Calculations on GaCuBa in P$\bar{1}$, No. 2 with r2SCAN+rVV10 yield a mean Ba Bader volume of 42.5 Å^3, a mean Cu Bader volume of 16.7 Å^3 and a mean Ga Bader volume of 28.7 Å^3.
Calculations on BaPr2CuO5 in P4/mbm with r2SCAN+U yield a magnitude of the Cu quadrupole coupling constant of 6.34 MHz and a highest nuclear quadrupole resonance frequency of copper of 3.66 MHz.
With r2SCAN+rVV10, we obtain for C$_{14}$H$_{18}$N$_{4}$O$_{4}$S$_{2}$ in P$\bar{1}$, No. 2 a formation energy per atom of -0.10 eV per atom.
Calculations on KPu2Cl6 in P-31m with r2SCAN+rVV10 yield a net spin moment of 1.22 μB per atom.
With r2SCAN meta-GGA, we obtain for SnGaV$_{4}$ in P4/mmm, No. 123 a volume-specific absorption cross-section σ$_{abs}$/V of a small sphere in H₂O (400–700 nm) of 7.8 μm²/μm³ and a volume-specific absorption cross-section σ$_{abs}$/V of a small sphere in H₂O (700–1350 nm) of 2.2 μm²/μm³.
Calculations on La$_{4}$GeSb in P2$_{1}$/m, No. 11 with r2SCAN meta-GGA yield a mean Bader charge on lanthanum atoms of 0.95 e, a mean Bader charge on germanium atoms of -2.01 e and a mean Bader charge on antimony atoms of -1.79 e.
With r2SCAN meta-GGA, we obtain for the 119Sn nuclear gamma resonance (NGR) spectrum of Sn$_{2}$CrLa$_{6}$S$_{14}$ in P1, No. 1 a site-averaged isomer shift δ$_{IS}$ (CaSnO$_{3}$ or SnO$_{2}$ reference) of 1.32 mm/s.
With r2SCAN meta-GGA, we obtain for Hg$_{11}$K$_{3}$ in Immm, No. 71 an interband part of Im ε(ω) at a photon energy of 3 eV of 11 and an interband part of Im ε(ω) at a photon energy of 5 eV of 2.1.
With r2SCAN+rVV10, we obtain for the 57Fe nuclear gamma resonance (NGR) spectrum of C$_{17}$H$_{12}$Cl$_{2}$FeO in P$\bar{1}$, No. 2 an isomeric shift of Fe referred to alpha iron of 0.40 mm/s, a ΔE$_{Q}$(Fe) of 1.85 mm/s, a Fe-site V$_{zz}$ of 11.0 ×10²¹ V/m² and an EFG asymmetry parameter η at the Fe site of 0.25.
Calculations on Na3Dy2BiTe6 in C2/m with r2SCAN+rVV10 yield a DOS effective mass m$_{d}$* of the conduction band of 1.3 mₑ, an effective density of states in the conduction band at 300 K of 3.8e+19 per cm³, a spacing of the two lowest CBs of 0.11 eV, a hole effective mass m$_{p}$* of 1.3 mₑ, a hole density-of-states effective mass of 2.1 mₑ and a VB effective density of states at 300 K of 7.9e+19 per cm³.
With r2SCAN shifted to the HSE06 gap, we obtain for TbY3V4O16 in C222 a refractive index n (λ → ∞) of 2.03, an electronic dielectric constant of 4.10, a 589 nm refractive index of 2.08, a Δn(λ → ∞) of 0.168, a refractive-index anisotropy at 589 nm of 0.182 and a constringence of 28.
Calculations on Li4CoRuO6 in C2 with r2SCAN+U yield an electron effective mass at 7° from the normal to the bc plane of 23 mₑ and an electron effective mass along b of 28 mₑ.
Calculations on ZnNi$_{2}$Ti in Fm$\bar{3}$m, No. 225 with r2SCAN meta-GGA yield a Ti-3d N(E$_{F}$) per eV per Ti atom of 0.91, a Ni-3d N(E$_{F}$) per eV per Ni atom of 0.61 and a Zn-3d N(E$_{F}$) per eV per Zn atom of 0.009.
Calculations on YBO$_{2}$Te in Cmc2$_{1}$, No. 36 with r2SCAN meta-GGA yield a mean Bader charge on yttrium atoms of 2.08 e, a mean Bader charge on boron atoms of 2.43 e, a mean Bader charge on oxygen atoms of -1.61 e and a mean Bader charge on tellurium atoms of -1.28 e.
With HSE06 hybrid DFT, we obtain for LiBaPuS3 in Cmcm a calculated band gap E$_{g}$ of 1.74 eV.
With r2SCAN meta-GGA, we obtain for Ba8Au3N in C222 a ρλ product along the least favorable axis of 108 ×10⁻¹⁶ Ω m².
With r2SCAN meta-GGA, we obtain for LiCa4F10 in C2/m a formation energy relative to the convex hull of 34 meV per atom, an atomisation energy per atom of 5.03 eV per atom and a theoretical density of 3.12 g/cm^3.
Calculations on IrZrYO$_{6}$ in P$\bar{3}$1c, No. 163 with r2SCAN meta-GGA yield a largest sphere-integrated spin magnetic moment of 0.81 Bohr magnetons.
Calculations on AuPtPdSc in I$\bar{4}$m2, No. 119 with r2SCAN meta-GGA yield a real part of the dielectric function at 633 nm of 1.0 and an imaginary relative permittivity (2nk) at 633 nm of 28.
Calculations on Rh$_{2}$ScB$_{2}$ in I4/mmm, No. 139 with r2SCAN meta-GGA yield an absorptive part ε$_{2}$ of the interband dielectric function averaged from 800 to 2500 nm of 23.
Calculations on Sr$_{2}$SiN$_{2}$ in Cmce, No. 64 with r2SCAN meta-GGA yield a Sr-4d N(E$_{F}$) per eV per Sr atom of 0.034, a Si-3p N(E$_{F}$) per eV per Si atom of 0.072 and a N-2p N(E$_{F}$) per eV per N atom of 0.036.
With r2SCAN meta-GGA, we obtain for Y5CoSe4 in I4/m a net spin moment of 0.00 μB per atom.
With r2SCAN meta-GGA, we obtain for Au3Ge2Sb2 in C2/m a spectral width of the indefinite-permittivity range of 0.00 eV and an absorptive part ε$_{2}$ of the interband dielectric function averaged from 800 to 2500 nm of 45.
With r2SCAN meta-GGA, we obtain for Zn$_{2}$PtPd in P4/mmm, No. 123 a Drude plasma energy ħΩ_p of 6.96 eV, an rms Fermi velocity ⟨v_F²⟩^(1/2) of 11.9 ×10⁵ m/s, a figure of merit ρ$_{0λ}$ of 12.5 ×10⁻¹⁶ Ω m², a minimum plasma frequency of 5.98 eV, a Drude plasma energy (maximum over directions) of 8.59 eV and a product of bulk resistivity and mean free path (ρ$_{0λ}$) along the optimal axis of 8.20 ×10⁻¹⁶ Ω m².